DFT results

CaY3MgInSe8 (Pmn2_1, orthorhombic) was studied in r2SCAN+rVV10, where its density equals 4.48 g/cm³, its energy above competing phases equals 23 meV/atom and its cohesive energy equals 4.77 eV/atom.
Within DFT (r2SCAN), CaNi9Rh3Ge2As5 (Pm, monoclinic) is found to have a density of 8.19 g/cm³, an energy above competing phases of 44 meV/atom, a cohesive energy of 4.54 eV/atom and a states at Fermi level of 0.56 per eV per atom.
Within DFT (r2SCAN), lithium pyrosilicate (R-3, rhombohedral) is found to have a density of 1.88 g/cm³, an energy above competing phases of 119 meV/atom and a cohesive energy of 5.08 eV/atom.
hexachlorobenzene (C6Cl6) was studied in r2SCAN+rVV10, where its density equals 2.20 g/cm³, its energy above competing phases equals 70 meV/atom and its cohesive energy equals 4.64 eV/atom.